r2SCAN+rVV10 predicts that CaLa5S6 (C2/m) has a nearest-neighbour Ca–S distance of 2.85 Å and a nearest-neighbour La–S distance of 2.92 Å.
r2SCAN+U predicts that monoclinic Li3FeIn2O6 (C2/m, No. 12) has a nearest-neighbour Fe–O distance of 2.06 Å, a nearest-neighbour Li–O distance of 2.09 Å and a nearest-neighbour In–O distance of 2.17 Å.
r2SCAN+rVV10 gives tetragonal La4Ni3Bi8 (P-4m2, No. 115) a nearest-neighbour Ni–Bi distance of 2.60 Å, a nearest-neighbour La–Ni distance of 3.21 Å and a shortest Bi–Bi bond length of 3.22 Å.
DFT (r2SCAN) gives tetragonal Co4Cu (I4/m, No. 87) a shortest Co–Co bond length of 2.45 Å and a nearest-neighbour Co–Cu distance of 2.49 Å.
DFT (r2SCAN) predicts that Zr4IrBi2 (I4/mcm) has a shortest Ir–Ir bond length of 2.68 Å, a nearest-neighbour Zr–Ir distance of 2.80 Å and a nearest-neighbour Zr–Bi distance of 3.08 Å.
DFT (r2SCAN) gives monoclinic Ba3In4Al2 (C2/m, No. 12) a nearest-neighbour In–Al distance of 2.71 Å, a nearest-neighbour Ba–Al distance of 3.77 Å and a nearest-neighbour Ba–In distance of 3.77 Å.
DFT (r2SCAN) gives monoclinic RbV5Se8 (C2/m, No. 12) a nearest-neighbour V–Se distance of 2.45 Å and a nearest-neighbour Rb–Se distance of 3.57 Å.
r2SCAN+rVV10 gives trigonal Cs2AgLaI6 (P-3m1, No. 164) a nearest-neighbour Ag–I distance of 3.06 Å, a nearest-neighbour La–I distance of 3.14 Å and a nearest-neighbour Cs–I distance of 4.19 Å.